Simulation summary

| Compound | System | Theory | Remark | Core-level F 1s binding energy (from the vacuum level of the adsorbate-free surface, calibrated to one measured line) [eV] |
|---|---|---|---|---|
| fluorinated m-HfO2(-111) slab with 18.3 F atoms per nm² of surface | surface F atom (bonded to 2 Hf; 0.3 Å below the adsorbate-free surface's top heavy atom; one of 3 alike) beside intact adsorbed Ta(NMe2)5, coverage = 0.76/nm2 | r2SCAN ΔSCF on r2SCAN+rVV10 geometries | its lab check passed, but had no case like this; the surface is metastable, as it has a lower form; a bond of the surface opens | 692.43 |